Relaxed structures from a DFT study of interstitial Na at the perfect screw dislocation in ZnTe (F-43m)

They can include metastable forms and reference structures, such as a clean host or a free molecule. Learned potentials proposed many of the starting structures, and made any amorphous part.

The defect in the dipole's cell (NaTe288Zn288, net moment 1 μB), relaxed in r2SCAN:
577
Lattice="22.9788 -21.1906 2.1604 22.2197 21.1906 -2.162 0 0 17.2967" pbc="T T T"
Zn 32.442 11.064 -1.003
Te 14.893 10.076 -0.878
Zn 14.907 7.427 -0.759
Te 29.923 10.239 -0.79
Zn 17.399 10.941 -0.703
Te 17.402 13.582 -0.704
Zn 27.392 14.606 -0.663
Te 19.931 6.565 -0.571
Te 27.427 6.683 -0.59
Te 22.413 10.133 -0.608
Zn 24.9 11.05 -0.63
Te 24.901 13.698 -0.583
Zn 19.882 14.505 -0.586
Zn 22.414 7.485 -0.535
Zn 19.953 3.919 -0.381
Te 19.864 17.154 -0.448
Zn 22.34 18.072 -0.392
Te 22.239 20.717 -0.105
Zn 25.05 0.467 0.011
Te 30.004 -0.414 0.088
Zn 17.653 0.371 0.055
Te 15.21 -0.558 0.161
Zn 22.713 -3.118 0.333
Te 6.103 3.159 0.34
Te 27.756 -3.942 0.437
Zn 30.263 -3.07 0.527
Zn 15.236 -3.172 0.568
Zn 38.751 3.976 0.604
Zn 8.555 4.104 0.634
Te 8.592 6.726 0.761
Te 32.827 -7.489 0.857
Zn 12.745 -6.66 0.978
Te 12.744 -4.031 0.982
Te 36.159 3.042 0.96
Zn 33.711 7.513 1.03
Te 11.116 10.146 1.021
Zn 35.35 -6.687 1.149
Te 35.373 -4.049 1.115
Zn 35.613 0.326 1.12
Zn 11.127 7.497 1.126
Te 33.708 10.161 1.119
Te 10.223 -7.479 1.262
Te 31.179 6.75 1.348
Zn 13.635 10.972 1.251
Te 13.687 2.942 1.415
Zn 31.123 4.13 1.416
Te 16.162 6.525 1.443
Zn 28.66 11.106 1.396
Zn 16.148 14.458 1.45
Zn 37.884 -3.2 1.459
Zn 7.665 -3.075 1.55
Te 18.659 10.072 1.475
Te 26.17 10.192 1.523
Zn 21.146 10.991 1.549
Te 28.67 13.751 1.47
Zn 16.172 3.863 1.637
Te 23.684 6.624 1.637
Zn 18.658 7.423 1.567
Zn 26.164 7.547 1.575
Te 21.148 13.64 1.574
Zn 23.633 14.555 1.594
Te 5.154 -3.934 1.664
Te 28.688 3.158 1.746
Te 23.611 17.205 1.745
Te 21.235 3.046 1.816
Zn 23.704 3.98 1.818
Te 7.425 -0.407 1.966
Zn 40.232 0.286 2.15
Zn 2.475 0.47 2.069
Te 37.815 -0.714 2.198
Te 18.907 -0.519 2.242
Te 26.298 -0.436 2.206
Zn 13.823 0.319 2.224
Zn 21.36 0.413 2.177
Zn 28.726 0.539 2.186
Zn 9.686 0.7 2.448
Te 21.602 -18.148 2.486
Zn 24.079 -17.209 2.458
Te 23.984 -3.991 2.52
Zn 18.972 -3.158 2.537
Zn 4.835 4.043 2.516
Te 24.054 -14.566 2.64
Zn 26.467 -3.076 2.556
Te 40.035 2.954 2.641
Zn 19.041 -13.749 2.726
Zn 26.542 -13.644 2.697
Zn 21.523 -10.194 2.727
Te 21.52 -7.548 2.696
Zn 24.01 -6.637 2.678
Te 16.497 -4.068 2.721
Te 19.028 -11.103 2.81
Te 26.548 -11 2.752
Te 29.055 -7.446 2.805
Zn 16.507 -6.703 2.834
Te 31.582 -3.909 2.778
Te 9.865 3.26 2.824
Te 16.514 -14.604 2.877
Zn 29.045 -10.094 2.882
Zn 14.004 -10.2 3.045
Zn 31.57 -6.575 2.973
Te 14.005 -7.56 3.105
Zn 34.122 -3.16 3.23
Zn 11.505 -3.079 3.175
Zn 34.941 4.035 3.18
Te 34.955 6.662 3.186
Te 36.617 -7.575 3.344
Te 34.267 -0.481 3.277
Te 12.391 6.581 3.343
Zn 32.441 11.07 3.322
Te 14.894 10.078 3.446
Zn 8.962 -6.566 3.468
Te 11.642 -0.489 3.452
Zn 12.439 3.928 3.465
Zn 29.909 7.603 3.541
Te 29.925 10.238 3.535
Te 8.975 -3.911 3.638
Te 32.392 3.305 3.582
Zn 14.907 7.428 3.565
Zn 17.399 10.942 3.62
Te 17.406 13.584 3.62
Te 39.117 -4.103 3.687
Te 27.431 6.682 3.736
Te 22.417 10.132 3.713
Zn 24.904 11.048 3.693
Te 24.906 13.697 3.739
Zn 19.889 14.497 3.743
Zn 27.397 14.605 3.66
Te 19.934 6.562 3.751
Zn 22.416 7.484 3.788
Zn 41.581 -3.193 3.899
Zn 3.873 -3.07 3.865
Zn 32.152 0.772 3.878
Te 17.48 2.995 3.862
Zn 19.956 3.917 3.943
Zn 27.433 4.042 3.904
Te 19.876 17.143 3.885
Zn 22.348 18.073 3.933
Te 24.972 3.102 4.002
Te 41.548 -0.543 4.237
Te 3.733 -0.425 4.192
Zn 6.169 0.545 4.182
Te 22.26 20.717 4.228
Zn 43.99 0.416 4.26
Zn 25.066 0.467 4.343
Te 22.615 -0.475 4.368
Te 29.972 -0.417 4.403
Zn 17.653 0.371 4.38
Te 15.211 -0.557 4.485
Te 25.348 -18.087 4.592
Zn 20.303 -17.28 4.683
Te 20.238 -4.033 4.711
Zn 22.717 -3.116 4.658
Te 6.103 3.158 4.663
Zn 22.784 -13.707 4.815
Te 27.758 -3.939 4.762
Te 20.29 -14.631 4.864
Te 27.81 -14.509 4.859
Te 22.785 -11.059 4.885
Zn 25.279 -10.144 4.906
Te 25.281 -7.496 4.855
Zn 20.259 -6.676 4.856
Zn 27.776 -6.591 4.938
Zn 15.236 -3.17 4.892
Zn 30.27 -3.077 4.868
Zn 38.729 3.848 4.891
Zn 17.772 -10.219 4.993
Te 17.77 -7.578 4.984
Zn 8.554 4.104 4.957
Zn 15.26 -13.722 5.104
Zn 30.299 -13.603 5.059
Te 30.31 -10.964 5.068
Te 8.593 6.727 5.084
Te 15.266 -11.082 5.182
Te 32.833 -7.483 5.184
Zn 32.831 -10.136 5.3
Zn 12.746 -6.657 5.302
Te 12.744 -4.028 5.306
Zn 35.711 0.431 5.269
Te 36.169 3.061 5.256
Te 11.117 10.148 5.344
Te 35.375 -4.031 5.437
Zn 11.128 7.498 5.449
Zn 33.697 7.558 5.399
Zn 35.358 -6.679 5.469
Te 33.704 10.196 5.458
Te 10.223 -7.473 5.586
Zn 13.636 10.977 5.573
Te 13.686 2.942 5.738
Te 31.175 6.764 5.69
Zn 28.662 11.105 5.723
Zn 37.874 -3.162 5.83
Zn 31.122 4.143 5.797
Te 16.162 6.525 5.767
Te 18.664 10.065 5.793
Te 26.171 10.193 5.848
Te 28.67 13.751 5.795
Zn 16.143 14.471 5.761
Zn 7.67 -3.075 5.871
Zn 18.659 7.418 5.889
Zn 26.166 7.547 5.901
Zn 21.151 10.983 5.872
Te 21.157 13.631 5.897
Zn 23.64 14.553 5.916
Te 5.159 -3.934 5.985
Zn 16.171 3.863 5.96
Te 23.686 6.625 5.962
Te 21.238 3.048 6.141
Te 28.694 3.159 6.083
Zn 23.707 3.981 6.143
Te 23.622 17.202 6.066
Te 7.43 -0.407 6.284
Te 37.87 -0.56 6.371
Zn 40.294 0.406 6.406
Zn 2.49 0.473 6.396
Te 26.319 -0.43 6.542
Zn 13.823 0.319 6.549
Zn 21.364 0.415 6.502
Zn 28.754 0.541 6.539
Te 18.911 -0.516 6.566
Te 21.605 -18.141 6.798
Zn 24.079 -17.205 6.778
Te 23.988 -3.989 6.844
Zn 9.691 0.701 6.765
Zn 4.836 4.044 6.839
Zn 18.975 -3.155 6.862
Zn 26.471 -3.072 6.884
Te 24.058 -14.562 6.962
Zn 26.545 -13.642 7.02
Te 21.521 -7.549 7.02
Zn 24.01 -6.636 7.002
Te 16.499 -4.063 7.045
Te 40.073 3.011 6.964
Zn 19.017 -13.76 7.053
Te 19.026 -11.109 7.135
Te 26.551 -10.997 7.075
Zn 21.52 -10.197 7.052
Te 29.058 -7.442 7.128
Te 31.591 -3.903 7.108
Te 9.866 3.261 7.147
Te 16.516 -14.672 7.2
Zn 29.048 -10.091 7.206
Zn 16.51 -6.697 7.159
Zn 31.573 -6.57 7.301
Zn 14.007 -10.184 7.38
Te 14.007 -7.548 7.432
Zn 11.505 -3.078 7.5
Te 34.323 -0.469 7.484
Zn 35.001 4.043 7.483
Te 34.97 6.669 7.514
Zn 34.13 -3.122 7.556
Te 36.614 -7.568 7.667
Te 12.391 6.581 7.667
Zn 32.437 11.081 7.663
Zn 8.962 -6.564 7.795
Te 11.643 -0.488 7.776
Zn 12.439 3.929 7.788
Te 14.893 10.079 7.768
Te 32.44 3.31 7.927
Zn 14.906 7.429 7.888
Zn 29.906 7.609 7.881
Te 29.922 10.243 7.867
Zn 17.401 10.933 7.933
Te 17.411 13.573 7.919
Te 39.116 -4.08 8.008
Te 8.974 -3.908 7.964
Te 22.416 10.132 8.041
Zn 24.903 11.049 8.018
Zn 27.395 14.606 7.986
Te 19.933 6.564 8.076
Te 27.429 6.684 8.064
Zn 22.416 7.484 8.113
Te 24.904 13.698 8.066
Zn 19.892 14.495 8.057
Zn 41.587 -3.165 8.212
Zn 3.882 -3.071 8.187
Te 17.479 2.996 8.185
Zn 27.433 4.044 8.236
Te 19.887 17.141 8.188
Zn 32.276 0.773 8.303
Te 24.972 3.104 8.329
Zn 19.955 3.918 8.267
Zn 22.357 18.073 8.251
Te 41.539 -0.521 8.526
Te 3.751 -0.425 8.513
Zn 6.184 0.546 8.504
Te 22.283 20.718 8.535
Zn 43.985 0.42 8.582
Te 22.618 -0.474 8.693
Te 30.045 -0.401 8.739
Zn 36.575 0.316 8.655
Zn 17.654 0.372 8.703
Zn 25.069 0.468 8.67
Te 15.211 -0.556 8.809
Te 25.349 -18.084 8.913
Zn 20.333 -17.255 9.002
Te 20.241 -4.031 9.035
Zn 22.719 -3.114 8.982
Te 6.105 3.159 8.986
Zn 22.794 -13.694 9.137
Te 27.766 -3.931 9.086
Te 20.305 -14.611 9.185
Te 27.811 -14.508 9.183
Te 22.791 -11.049 9.208
Zn 25.284 -10.137 9.229
Te 25.285 -7.489 9.178
Zn 20.262 -6.674 9.18
Zn 15.237 -3.169 9.217
Zn 30.279 -3.07 9.204
Zn 38.746 3.885 9.203
Zn 17.775 -10.217 9.315
Te 17.772 -7.576 9.308
Zn 27.78 -6.584 9.262
Zn 8.556 4.104 9.281
Zn 15.279 -13.731 9.408
Zn 30.299 -13.604 9.382
Te 30.31 -10.965 9.392
Te 8.592 6.726 9.408
Te 15.272 -11.086 9.503
Te 32.831 -7.486 9.508
Te 36.273 2.953 9.465
Zn 32.83 -10.137 9.624
Zn 12.746 -6.653 9.631
Te 12.744 -4.025 9.632
Zn 33.706 7.543 9.726
Te 11.114 10.145 9.669
Zn 35.353 -6.666 9.792
Te 35.353 -4.027 9.775
Zn 11.127 7.496 9.774
Te 33.707 10.183 9.786
Te 10.221 -7.465 9.918
Zn 13.631 10.976 9.897
Te 31.18 6.752 10.019
Te 13.685 2.943 10.062
Zn 31.14 4.128 10.128
Te 16.161 6.526 10.09
Te 18.659 10.071 10.118
Zn 28.658 11.109 10.051
Te 28.668 13.754 10.122
Zn 16.151 14.417 10.069
Zn 37.86 -3.193 10.16
Zn 7.668 -3.075 10.199
Zn 18.657 7.422 10.213
Zn 26.162 7.549 10.227
Te 26.168 10.194 10.174
Zn 21.146 10.989 10.197
Te 21.148 13.638 10.224
Zn 23.633 14.554 10.242
Te 5.157 -3.933 10.313
Zn 16.17 3.864 10.284
Te 23.682 6.625 10.287
Te 28.701 3.161 10.408
Te 23.613 17.204 10.395
Te 21.234 3.048 10.465
Zn 23.702 3.981 10.467
Te 7.424 -0.407 10.616
Te 37.868 -0.599 10.689
Zn 40.284 0.37 10.712
Zn 2.508 0.476 10.713
Zn 21.362 0.415 10.824
Te 18.909 -0.517 10.89
Te 26.331 -0.428 10.862
Zn 13.821 0.32 10.872
Zn 28.769 0.54 10.851
Te 21.613 -18.137 11.122
Zn 24.085 -17.204 11.103
Zn 9.685 0.7 11.097
Te 23.991 -3.985 11.168
Zn 18.974 -3.156 11.185
Zn 26.476 -3.07 11.208
Zn 4.84 4.045 11.164
Te 24.061 -14.561 11.286
Zn 26.546 -13.642 11.344
Te 21.525 -7.542 11.344
Zn 24.014 -6.632 11.326
Te 40.073 2.991 11.277
Zn 19.034 -13.746 11.375
Te 26.549 -10.998 11.399
Zn 21.526 -10.189 11.376
Te 16.499 -4.065 11.369
Te 31.581 -3.918 11.437
Te 16.539 -14.647 11.52
Te 19.033 -11.098 11.459
Zn 29.045 -10.094 11.529
Te 29.052 -7.448 11.452
Zn 16.509 -6.7 11.483
Te 9.864 3.26 11.473
Zn 31.565 -6.575 11.623
Zn 14.009 -10.193 11.7
Te 34.248 -0.498 11.717
Zn 35.034 3.927 11.738
Te 14.007 -7.554 11.755
Zn 11.504 -3.077 11.827
Te 34.987 6.585 11.808
Zn 34.109 -3.095 11.92
Te 36.608 -7.572 11.99
Te 12.39 6.579 11.992
Zn 32.439 11.072 11.987
Zn 8.96 -6.562 12.125
Te 11.642 -0.487 12.102
Zn 12.438 3.927 12.113
Te 14.891 10.077 12.092
Te 32.454 3.26 12.246
Zn 14.906 7.428 12.212
Zn 29.905 7.606 12.199
Te 29.922 10.24 12.19
Te 39.15 -4.149 12.287
Te 8.974 -3.907 12.292
Zn 17.399 10.934 12.265
Zn 24.899 11.05 12.343
Te 17.403 13.574 12.258
Zn 27.392 14.608 12.31
Te 19.929 6.566 12.401
Te 27.427 6.683 12.387
Zn 22.412 7.486 12.437
Te 22.412 10.134 12.365
Te 24.901 13.699 12.39
Zn 19.883 14.499 12.389
Zn 41.603 -3.195 12.52
Zn 3.875 -3.069 12.515
Te 17.477 2.995 12.509
Te 19.869 17.147 12.528
Te 24.968 3.103 12.65
Zn 19.952 3.92 12.59
Zn 27.428 4.043 12.555
Zn 22.342 18.071 12.58
Zn 32.27 0.708 12.661
Te 41.61 -0.547 12.785
Te 3.736 -0.424 12.849
Zn 6.171 0.545 12.835
Zn 36.432 0.287 12.914
Zn 44.037 0.424 12.892
Te 22.248 20.715 12.886
Te 22.616 -0.475 13.013
Zn 17.651 0.371 13.026
Zn 25.068 0.467 12.986
Te 15.209 -0.558 13.132
Te 30.007 -0.41 13.075
Te 25.354 -18.082 13.239
Zn 20.326 -17.262 13.324
Zn 22.717 -3.115 13.305
Te 6.102 3.159 13.313
Te 20.238 -4.033 13.359
Te 27.76 -3.937 13.413
Te 20.307 -14.616 13.509
Te 27.811 -14.508 13.507
Zn 22.794 -13.697 13.461
Te 22.791 -11.051 13.533
Te 25.283 -7.492 13.504
Zn 20.259 -6.677 13.504
Zn 15.236 -3.171 13.541
Zn 30.271 -3.068 13.524
Zn 38.734 3.868 13.495
Zn 17.77 -10.223 13.638
Zn 25.283 -10.139 13.554
Te 17.77 -7.581 13.633
Zn 27.778 -6.588 13.587
Zn 8.554 4.103 13.607
Zn 15.274 -13.744 13.719
Zn 30.299 -13.605 13.707
Te 30.308 -10.968 13.716
Te 8.591 6.725 13.734
Te 15.268 -11.098 13.826
Te 32.825 -7.493 13.831
Te 36.269 2.913 13.797
Zn 32.828 -10.142 13.949
Zn 12.745 -6.657 13.953
Te 12.744 -4.029 13.956
Zn 33.72 7.498 14.018
Te 11.114 10.142 13.994
Zn 35.344 -6.674 14.121
Te 35.356 -4.043 14.107
Zn 11.126 7.494 14.099
Te 33.711 10.149 14.099
Te 10.222 -7.472 14.242
Zn 13.633 10.969 14.223
Te 31.182 6.742 14.331
Zn 37.897 -3.298 14.418
Te 13.685 2.942 14.387
Zn 31.138 4.12 14.419
Te 16.161 6.525 14.415
Te 18.657 10.072 14.447
Zn 28.656 11.109 14.372
Te 28.667 13.754 14.445
Zn 16.144 14.431 14.413
Zn 7.665 -3.074 14.524
Zn 18.656 7.423 14.54
Zn 26.16 7.549 14.548
Te 26.167 10.195 14.496
Zn 21.144 10.989 14.523
Te 21.146 13.638 14.549
Te 5.154 -3.932 14.638
Zn 16.17 3.863 14.609
Te 23.68 6.625 14.61
Zn 23.632 14.554 14.567
Te 28.695 3.158 14.725
Te 23.61 17.204 14.72
Te 37.872 -0.736 14.8
Te 21.232 3.048 14.788
Zn 23.699 3.981 14.788
Te 7.425 -0.407 14.94
Zn 40.287 0.268 14.899
Zn 21.358 0.414 15.144
Zn 2.481 0.471 15.053
Te 18.906 -0.519 15.212
Te 26.309 -0.433 15.187
Zn 13.822 0.318 15.196
Zn 28.741 0.539 15.179
Te 21.617 -18.138 15.444
Zn 24.089 -17.201 15.427
Zn 9.687 0.699 15.42
Te 23.984 -3.99 15.493
Zn 18.972 -3.158 15.509
Zn 26.467 -3.074 15.53
Zn 4.835 4.043 15.49
Te 24.063 -14.559 15.611
Te 40.066 2.992 15.585
Zn 19.028 -13.754 15.693
Zn 26.549 -13.639 15.669
Te 26.553 -10.995 15.724
Zn 21.522 -10.194 15.7
Te 21.52 -7.548 15.669
Zn 24.01 -6.637 15.65
Te 16.497 -4.068 15.693
Te 16.532 -14.661 15.837
Te 19.029 -11.106 15.783
Te 29.062 -7.439 15.777
Zn 16.507 -6.704 15.806
Te 31.608 -3.892 15.754
Te 9.865 3.26 15.798
Zn 29.049 -10.087 15.853
Zn 31.576 -6.556 15.943
Zn 14.004 -10.2 16.018
Te 14.004 -7.561 16.078
Zn 11.504 -3.079 16.15
Zn 34.982 3.888 16.056
Te 34.978 6.558 16.128
Zn 34.141 -3.042 16.239
Te 34.432 -0.432 16.203
Te 36.609 -7.58 16.316
Te 12.391 6.579 16.317
Zn 8.959 -6.563 16.446
Te 11.642 -0.489 16.425
Zn 12.439 3.927 16.438
Te 32.418 3.226 16.546
Zn 29.905 7.605 16.509
Te 39.126 -4.131 16.635
Te 8.973 -3.908 16.615
Zn 3.872 -3.071 16.839
Te 17.478 2.995 16.834
Zn 41.573 -3.17 16.858
Zn 32.279 0.654 16.92
Zn 27.424 4.043 16.87
Te 24.964 3.102 16.971
Na 38.261 1.019 17.105
Te 41.476 -0.519 17.162
Te 3.737 -0.426 17.172
Zn 43.942 0.41 17.23
Zn 6.172 0.545 17.158
Te 22.604 -0.478 17.337
Te 25.347 -18.085 17.566
Zn 20.349 -17.271 17.655
Te 20.235 -4.037 17.684
Te 20.298 -14.624 17.831
Te 27.809 -14.51 17.833
Zn 22.79 -13.702 17.785
Te 25.281 -7.496 17.827
Zn 20.256 -6.68 17.828
Te 22.788 -11.056 17.857
Zn 25.281 -10.142 17.877
Zn 27.776 -6.593 17.909
Zn 15.255 -13.75 18.02
Zn 30.297 -13.605 18.032
Te 30.308 -10.967 18.04
Zn 17.766 -10.229 17.96
Te 17.766 -7.585 17.956
Te 15.262 -11.104 18.147
Zn 32.828 -10.14 18.272
